| Crystal | Space group | Case | Method | Volume [Å³ per atom] |
|---|---|---|---|---|
| Nb₆Ni₃Pt | Amm2 | at p = 8 GPa | r2SCAN | 14.8 |
| In3BN2P2 | P3m1 | -3.6% biaxial strain in the (0001) plane | PBEsol | 16.0 |